First-principles data

crystal  space group  functional  net magnetization [μB/atom]
rhombohedral NaSr15Ir8Ta8O48  No. 146  r2SCAN  0.00